{"compound": "TiW", "space_group": "No. 65", "system": "[001] axis strained uniaxially by +2.4%", "method": "EAM (force field)", "lowest optical phonon at the zone centre (negative if imaginary) [cm⁻¹]": 86.00}
{"compound": "ordered Ba₀.₅Sr₀.₅TaO₃", "space_group": "No. 123", "system": "[100] axis strained uniaxially by +1.6%", "method": "RPBE", "remark": "doubtful: the k-mesh, or the interpolation on it, may be too coarse", "density of states at the Fermi level [states/eV per atom]": 0.237}
{"compound": "Ba₂FeSnO₆", "space_group": "No. 225", "method": "DFT (PBEsol)", "density [g/cm³]": 6.900, "mean distance to the nearest neighbour [Å]": 2.143, "lattice constant a [Å]": 8.066, "shortest distance from Sn to another atom [Å]": 2.084}
{"compound": "Zr₂Ti₂Pt₃Si₅", "space_group": "No. 5", "system": "at the lattice parameters of Zr₂Ti₂Ge₃Si₅", "method": "r2SCAN meta-GGA", "density of states within about 0.4 eV of the Fermi level [states/eV per atom]": 0.629}